rhombohedral ordered Cd0.5Zn0.5O (R3m, No. 160) / HSE / calculated smallest direct gap: 1.358 eV
portlandite CaH2O2 / GLLB-SC / calculated smallest direct gap: 8.324 eV